Computed values

Within r2SCAN, Fe₃Mn₂Si₅ in P4/mnc is found to have a shear modulus of 68 GPa and a Young's modulus of 176 GPa.